{"compound": "Fe2 Ga1", "space_group": "P3̄m1", "method": "PBEsol", "longitudinal wave speed c_L in a polycrystal [km/s]": 5.542, "S-wave velocity of the polycrystalline material [km/s]": 2.700, "elastic Debye temperature θ_D [K]": 396.0}
{"compound": "C₄H₁₀N₂O₂", "space_group": "Pnma", "system": "biaxial ε_∥ = -0.8%, (100) plane", "method": "revPBE0", "calculated E_gap [eV]": 7.0}
{"compound": "Al1 O6 Ru1 Sc2", "space_group": "R3̄", "method": "r2SCAN", "mass per unit volume [g/cm³]": 4.910, "average nearest-neighbor distance [Å]": 1.947, "unit-cell parameter a [Å]": 5.254, "lattice constant c [Å]": 13.32, "⟨d⟩ from the Sc site to its 6 NNs [Å]": 2.150}
{"compound": "C2 N3 Ta2 Ti3", "space_group": "P3m1", "method": "PBEsol", "ΔH_f [eV/atom]": -1.0}
{"compound": "Mo3 O12 W1", "space_group": "Cm", "system": "biaxial ε_∥ = +1%, (001) plane", "method": "HSEsol", "calculated direct gap E_g,dir [eV]": 3.090}
{"compound": "COS", "space_group": "R3m", "system": "at 1 GPa", "method": "HSE06+D3", "V/N [Å3/atom]": 20}
{"compound": "Bi2 O4 Sr3 Te2", "space_group": "R3̄m", "method": "HSE06+D3(BJ)", "calculated E_gap [eV]": 1.3}
{"compound": "silica", "space_group": "Ia3̄d", "system": "biaxial ε_∥ = -0.75%, (111) plane", "method": "HSE06", "calculated E_gap [eV]": 7.4, "observed": "unstrained SiO2 (quartz, P3121): band gap = 9.0 eV (approximate)"}
{"compound": "Bi1 S4 Ta1", "space_group": "C2/m", "method": "rev-vdW-DF2", "ΔH_f [eV/atom]": -0.8}
{"compound": "Bi1 In2 La1 O6", "space_group": "Pmn2₁", "method": "HSE06", "strong optical absorption onset E_onset at 10 μm⁻¹ [eV]": 4.550, "R(589 nm) [%]": 15.91, "refractive index at 589 nm": 2.327, "k at 589 nm": 0.000, "refractive index at 193 nm": 2.568, "k at 193 nm": 1.286}
{"compound": "Mg1 Pd3", "space_group": "Pmmn", "system": "at 6 GPa", "method": "r2SCAN", "DOS near E_F (about ±0.2 eV) [states/eV per atom]": 0.652}
{"compound": "Ag2 Au1 Sn4", "space_group": "C2/m", "system": "biaxial ε_∥ = -3%, (001) plane", "method": "r2SCAN", "V/N [Å3/atom]": 23}
{"compound": "Cu2 Ni1 Ti1", "space_group": "F4̄3m", "method": "EAM (force field)", "V/N [Å3/atom]": 13}
{"compound": "As1 Ga4 P1 Sb2", "space_group": "Cm", "system": "shear strain of +2.25% between the [001] and [010] directions", "method": "LDA", "remark": "doubtful: the k-mesh, or the interpolation on it, may be too coarse", "DOS near E_F (about ±0.2 eV) [states/eV per atom]": 0.034}
{"compound": "Cu1 Pd1 Rh6", "space_group": "C2", "method": "r2SCAN", "mass per unit volume [g/cm³]": 11.99, "average nearest-neighbor distance [Å]": 2.651, "unit-cell parameter a [Å]": 8.477, "unit-cell edge length b [Å]": 11.38, "lattice constant c [Å]": 7.582, "β (conventional cell) [degrees]": 116.6}
{"compound": "Al3 Co1 Si2 Y3", "space_group": "P6̄2m", "method": "SevenNet-0 (machine-learned potential)", "arithmetic mean of the Voigt and Reuss shear moduli [GPa]": 28.00, "VRH-averaged elastic modulus E [GPa]": 75.76, "C11 [GPa]": 109.0, "C12 [GPa]": 69.44, "C13 [GPa]": 68.73, "C33 [GPa]": 146.2}
{"compound": "VTi3S4Te4", "space_group": "P3m1", "method": "rMS-RPBEl", "remark": "doubtful: it includes the strain energy of another functional's geometry", "ΔH_f [eV/atom]": -0.9}
{"compound": "Ni1 V1", "space_group": "Pm3̄m", "method": "rev-vdW-DF2+SOC", "calculated E_gap [eV]": 0.0}
{"compound": "Fe6 Ni1 Pt5", "space_group": "Immm", "system": "biaxial ε_∥ = +2%, (100) plane", "method": "BEEF-vdW", "net magnetization [μB per atom]": 1.6}
{"compound": "Pu2Pd2In", "space_group": "P4/mbm", "method": "PET-OMat-S (machine-learned potential)", "remark": "not the ground state", "C44 [GPa]": 35.87, "Poisson's ratio (Voigt–Reuss–Hill average)": 0.357, "longitudinal wave speed c_L in a polycrystal [km/s]": 3.027, "S-wave velocity of the polycrystalline material [km/s]": 1.426, "elastic Debye temperature θ_D [K]": 168.5}
{"compound": "Fe3Pb", "space_group": "P63/mmc", "method": "PBEsol+DMFT", "largest long-lived d-shell local moment in the paramagnetic state [μB]": 2.106, "maximum equal-time d-shell moment [μB]": 2.501}
{"compound": "Ba3 Mg4 Na1", "space_group": "P4/mmm", "method": "HSE06", "DOS near E_F (about ±0.2 eV) [states/eV per atom]": 0.657}
{"compound": "Co2 Pd3 Pt4", "space_group": "C2/m", "method": "EAM (force field)", "bulk modulus [GPa]": 264}
{"compound": "Hg5 S4 Te2 Zn1", "space_group": "P3m1", "method": "GAM", "arithmetic mean of the Voigt and Reuss shear moduli [GPa]": 10.43, "VRH-averaged elastic modulus E [GPa]": 28.55, "C11 [GPa]": 46.54, "C12 [GPa]": 32.73, "C13 [GPa]": 24.91, "C33 [GPa]": 69.89}
{"compound": "Cu2 Si1 Sr1 Te4", "space_group": "I222", "method": "rev-vdW-DF2", "remark": "doubtful: it includes the strain energy of another functional's geometry", "ΔH_f [eV/atom]": -0.4}
{"compound": "Mn1 Ni4 Te6 Zr1", "space_group": "Pm", "method": "r2SCAN+rVV10", "remark": "doubtful", "⟨d⟩ from the Mn site to its 10 NNs [Å]": 2.822}
{"compound": "Ge1 Mn3 Ni1 O7", "space_group": "P6₃", "method": "r2SCAN", "maximum local spin moment [μB]": 4.150}
{"compound": "Ba1 K2 Se4 Si1", "space_group": "I4̄2m", "method": "PBEsol+D3", "lowest zone-center optical phonon frequency (negative if imaginary) [1/cm]": -45.61}
{"compound": "Ca6 In2 O1", "space_group": "Fm3̄m", "method": "PBEsol", "DOS near E_F (about ±0.2 eV) [states/eV per atom]": 1.068, "C11 [GPa]": 31.75, "C12 [GPa]": 40.28, "C44 [GPa]": 34.02}
{"compound": "Al1 Co4 Ti5", "space_group": "P4/mmm", "system": "biaxial ε_∥ = -2%, (110) plane", "method": "r2SCAN", "remark": "doubtful", "net magnetization [μB per atom]": 0.4}
{"compound": "S2 Se1 Sr2 Te1", "space_group": "Pm", "method": "optB88-vdW", "calculated E_gap [eV]": 0.0}
{"compound": "Ta1 Ti6", "space_group": "I4/mmm", "method": "PBEsol", "C33 [GPa]": 153.2, "C44 [GPa]": 36.67, "Poisson's ratio (Voigt–Reuss–Hill average)": 0.400, "longitudinal wave speed c_L in a polycrystal [km/s]": 4.828, "S-wave velocity of the polycrystalline material [km/s]": 1.974, "elastic Debye temperature θ_D [K]": 260.4}